DFT results

crystal, space group, system, method, strain perpendicular to both the pulling direction and [010] at 27.5% axial extension [%], strain perpendicular to both the pulling direction and [010] at 28.7% axial extension [%], strain perpendicular to both the pulling direction and [010] at 30% axial extension [%]
GaSb, F-43m, "uniaxial tension along [100] superimposed on a constant hydrostatic pressure of 4 GPa, other stress components relaxed, stress and strain relative to the hydrostatic state", r²SCAN, -7.0, -7.5, -8.3